Computed values

crystal; space group; case; functional; remark; result
the gas-phase dissociation GeF2(NH2) → GeF2 + NH2; -; -; r²SCAN-D4//ωB97X-D3(BJ); not checked against measurements; BDE at 0 K 1.44 eV
single O2 molecule in an interstitial position in amorphous 3:1 In-Ga oxide; -; cavity-adjacent site, triplet η¹-O2 on In when q = 0, r(In–O) = 2.64 Å, terminal O not metal-coordinated, EC − EF = 0, relative to O2(g); HISS; "a learned potential made the glass; not checked against measurements, and a related check on crystals missed; without dispersion; one site in one model"; "formation energy of the defect in the 0 charge state 1.67 eV; formation energy of the defect in the -1 charge state 0.64 eV; formation energy of the defect in the -2 charge state 0.08 eV"
amorphous In-Ga mixed oxide with a molar In-to-Ga ratio of 1:2; -; Ga atom (bonded to 4 O at 1.81 to 1.88 Å) (the lower in coupling of 2 such), undefected host, quenched structure no. 1; r²SCAN; "such values missed their lab check; a learned potential made the glass"; "⁷¹Ga C_Q -12.7 MHz; EFG asymmetry parameter η 0.59"
amorphous Al2O3 with 7.2 OH per nm²; -; "reaction C2F3O2* + H2 → CF3COOH + H* at a full inhibitor layer of CF3COOH (bound by CF3COOH + OH* → C2O2F3* + H2O; 3.6 per nm²), 1.11 nm² cell, gas at 10 Pa"; transition-state theory on r²SCAN+rVV10; "this method missed its lab check on layers' densities and losses; one patch of a glass that a learned potential made; the slab has a lower form"; "Arrhenius activation energy of the reaction from the adsorbed state at 250 °C 1.94 eV; log10 of the frequency factor for reaction of the adsorbed molecule in s⁻¹ at 250 °C 11.3; log10(k/s⁻¹) from the adsorbed state at 250 °C -7.4; log10(k_−1/s⁻¹) for the reverse step at 250 °C 7.3; Ea for desorption of the gaseous product (Arrhenius, 250 °C) 0.86 eV; log10 of the pre-exponential factor for product desorption in s⁻¹ at 250 °C 17.1"
face-centered cubic Au; -; vacancy-mediated Mn diffusion on the Au sublattice, path: the lowest for long-range travel; r²SCAN; -; activation barrier for hopping 0.66 eV
gaseous SiFI3; -; name: fluorotriiodosilane; binary-encounter-Bethe (BEB) theory on Hartree-Fock orbitals with an ωB97M-V threshold; not checked against measurements; "maximum total electron ionization cross section σ_max 17.9 Å²; electron energy at which the ionization cross section peaks 60 eV"
aqueous cleavage of the Si-O bond of Si(CH3)-O at a corner of the cage Si4O6, whose other corners bear H (a cluster model of a low-k organosilicate) by F⁻; -; associative attack at 1 molar etchant, with 3 more water molecules included explicitly; ωB97M-V/SMD//B3LYP-D4; this method missed its lab check; "electronic energy of the reactant complex relative to the isolated reactants -27.3 kJ mol⁻¹; electronic energy of TS1 (Si–F bond formation) relative to the isolated reactants -21.9 kJ mol⁻¹; relative electronic energy of the adduct intermediate (separated reactants set to zero) -46.4 kJ mol⁻¹; ΔE(TS2, Si–O cleavage) relative to separated reactants -39.6 kJ mol⁻¹; E_elec(PC) rel. to isolated reactants -103.0 kJ mol⁻¹"
Sr3 Tl5; Cmcm; structure optimized with r2SCAN, axes chosen so that c > a > b; LAK; -; Fermi velocity averaged over the Fermi surface 4.71 ×10⁵ m/s
α-quartz SiO2; P3_221; Re_Si, lowest-energy structure taken separately for each charge; r²SCAN; "the supercell may bias an open shell's anisotropy; not checked against measurements"; "lowest eigenvalue of the elastic dipole tensor in charge state +2, with the Fermi level at the VBM (positive for lattice expansion) -2.3 eV; intermediate principal double-force moment of the defect (elastic dipole, positive = expansive), charge +2, Fermi level at the top of the valence band -1.3 eV; P1 in the +2 charge state for EF = Ev (elastic dipole principal values ordered P1 ≥ P2 ≥ P3, positive for dilatation of the crystal) 4.7 eV"
bromine incorporated substitutionally at one site in the highest atomic plane of the stepped molybdenum (321) surface; -; Br does not stay on-site when relaxed; RPBE on rescaled rev-vdW-DF2 geometries; the same calculation in rev-vdW-DF2 missed its lab check on pure metals; "Br_Mo defect formation energy with chemical potentials fixed by gas-phase HBr minus ½ H2 for Br and the elemental solid for Mo -1.78 eV; E_seg (vs. equivalent site 4.0 Å deep, negative when this site is preferred) -6.02 eV"
Al on the Ru sublattice at the Σ7 (321)[-111] symmetric tilt GB of CsCl-ordered RuAl; -; substituting on the most open Ru site, one antisite atom per 1.00 nm²; r²SCAN; not checked against measurements; impurity segregation energy with respect to a substitutional lattice site in bulk RuAl (negative if bound) -0.03 eV
amorphous Ga-Zn mixed oxide with a molar Ga-to-Zn ratio of 1:1; -; "O atom (neighbours Ga at 1.84 Å (which has 4 O), Zn at 1.86 Å (3 O), Zn at 1.87 Å (4 O); 2.8 Å from the defect) at interstitial H (charge 0; as H on metal; nearest metals Zn at 1.8 Å, Zn at 1.9 Å, Zn at 3.0 Å, Ga at 3.2 Å and Zn at 3.3 Å)"; HSE06 on r²SCAN geometries; "a learned potential made the glass; the structure isn't a minimum in HSE06; this form is never the stable one in HSE06"; "¹⁷O isotropic hyperfine coupling constant -10.9 MHz; ¹⁷O hyperfine coupling Axx (smallest-magnitude principal value) 4.3 MHz; principal value of A(¹⁷O) with the second-largest magnitude 4.4 MHz; ¹⁷O HFC tensor principal value of greatest magnitude -41.4 MHz"
MnCl2(10-14) surface; -; reaction Mn* + NH3(g) → Mn(NH3)* at a top Mn atom (originally bonded to 5 Cl), simulation cell with a 1.58 nm² cross-section parallel to the surface; HSE06-D3(BJ)//r²SCAN+rVV10; not checked against measurements; ΔE_rxn for the ligand-uptake step -1.03 eV
N dangling bond (back-bonded to two Si) near the nitrided SiO2/Si(001) interface; -; 1.9 Å into the amorphous SiO2 from interface 2, total charge 0, reaction: N-H + H′2 → N-H′ + HH′; HISS + transition-state theory with a kT/h prefactor; "one path at one site in one model; the same calculation in HSE06 missed its lab check"; "log10 of the ZPE-corrected forward rate constant in s⁻¹ at 125 °C -35.0; log10 of the ZPE-corrected forward rate constant in s⁻¹ at 400 °C -15.2; decadic logarithm of the ZPVE-corrected rate constant of the reverse reaction in s⁻¹ at 125 °C -35.1; decadic logarithm of the ZPVE-corrected rate constant of the reverse reaction in s⁻¹ at 400 °C -15.2"
Ga1 In1 O4 Zn1; P2/m; Si_Ga–Vac_O pair, cations ordered, energetically most favourable configuration at each charge; DD-r²SCAN; not checked against measurements; "lowest eigenvalue of the elastic dipole tensor in charge state +1, with the Fermi level at the VBM (positive for lattice expansion) -17.1 eV; intermediate principal double-force moment of the defect (elastic dipole, positive = expansive), charge +1, Fermi level at the top of the valence band -13.9 eV; P1 in the +1 charge state for EF = Ev (elastic dipole principal values ordered P1 ≥ P2 ≥ P3, positive for dilatation of the crystal) -2.1 eV"
0.25 ML O(fcc)/Ir(111)-(2×2); -; "Cl atom (in Cl4Ta; bonded to Ta, and to Ir of the surface; Cl-Ta 2.56 Å, Cl-surface Ir 2.40 Å; one of 2 alike) of reacted TaCl5 (split into Cl4Ta (on Ir and O) and Cl (on Ir)), surface coverage 0.98 nm⁻²"; r²SCAN ΔSCF on r²SCAN+rVV10 geometries; "its lab check passed, but had no case like this; other products may be lower"; Cl 2p3/2 core-level binding energy relative to EF (calibrated against one experimental peak) 198.01 eV